Calculated properties

| compound | case | functional | remark | log10 of the net rate per site in s⁻¹ at 150 °C, ignoring competing reactions | log10 of the net rate per site in s⁻¹ at 250 °C, ignoring competing reactions | log10 of the net rate per site in s⁻¹ at 350 °C, ignoring competing reactions |
|---|---|---|---|---|---|---|
| amorphous HfO2 with 6.7 OH per 100 Å² of surface | reaction [C4H10O3Si]H* + Hf(NMe2)4 → [C4H10O3Si]Hf(NMe2)3* + HNMe2 (Hf(NMe2)4 = tetrakis(dimethylamido)hafnium) at a full inhibitor layer of butyltrihydroxysilane (bound by Si(nBu)(OH)3 + OH* → SiC4H11O3* + H2O; 4.2 per nm²), less one molecule per cell,, 1.19 nm² cell, gas at 10 Pa | transition-state theory on ωB97M-V//r²SCAN+rVV10 | not checked against measurements; one patch of a glass that a learned potential made; the reference layer relaxed to a lower form; with estimated vibrations | 4.1 | 3.7 | 2.5 |